First-principles data

ωB97M-V//r2SCAN+rVV10 gives the reaction Al* + 3 F* + DME(g) → AlF3(DME)(g) (DME = 1,2-dimethoxyethane) at the added Al atom (originally bonded to 5 F) on α-AlF$_{3}$(01$\bar{1}$2) decorated with a single added AlF$_{3}$ unit (1.92 nm^2 surface supercell) (remark: not checked against measurements) an overall reaction energy per atom removed of 1.61 eV.
RPBE//r2SCAN+rVV10 gives the reaction Zr* + 4 F* + 4 iPrOH(g) → Zr vacancy + Zr(OiPr)4(g) + 4 HF(g) at a top Zr atom (originally bonded to 6 F) on ZrF$_{4}$ (β polymorph), (100) surface (1.54 nm^2 surface supercell) (remark: r2SCAN+rVV10 missed its lab check on which materials etch) an overall reaction energy per atom removed of 2.87 eV.
HSE06-D3(BJ)//r2SCAN+rVV10 gives the etch reaction CuCl(s) + 2 NH3(g) → CuCl(NH3)2(g) of CuCl(s) in F-43m (remark: only r2SCAN+rVV10 has a lab check's verdict) an overall reaction energy per atom removed of 0.49 eV.
r2SCAN+rVV10 predicts that the reaction Hf* + 4 F* + 3 Hdmae(g) → Hf vacancy + HfF(dmae)3(g) + 3 HF(g) (dmae = 2-dimethylaminoethoxide) at a top Hf atom (originally bonded to 6 F; already out on the surface, 6.3 Å from its lattice site) on m-HfO$_{2}$($\bar{1}$11) fluorinated to 18.3 F per nm² (reconstructed surface, 1.31 nm² cell) (remark: this method missed its lab check on which materials etch; the surface has many rebuilt forms, and lower ones may exist; the surface is metastable, as it has a lower form) has an overall reaction energy per atom removed of 2.43 eV.
r2SCAN+rVV10 predicts that the etch reaction GaF3(s) + PEt3(g) → GaF3(PEt3)(g) of bulk GaF3 in R-3c has an overall reaction energy per atom removed of 0.93 eV.
rev-vdW-DF2//r2SCAN+rVV10 predicts that the reaction Zr* + 4 F* + 2 THF(g) → ZrF4(THF)2(g) at the added Zr atom (originally bonded to 6 F) on β-ZrF$_{4}$(100) with one added ZrF$_{4}$ unit (1.54 nm^2 surface supercell) (remark: not checked against measurements) has an overall reaction energy per atom removed of -0.32 eV.
HSE06-D3(BJ)//r2SCAN+rVV10 predicts that the reaction Sn* + 4 iPrOH(g) → Sn vacancy holding 4 H + Sn(OiPr)4(g) at a top Sn atom (originally bonded to 5 O) on bare r-SnO$_{2}$(110) (r = rutile) (1.29 nm^2 surface supercell) (remark: r2SCAN+rVV10 missed its lab check on which materials etch; sensitive to the slab's thickness) has an overall reaction energy per atom removed of -0.36 eV.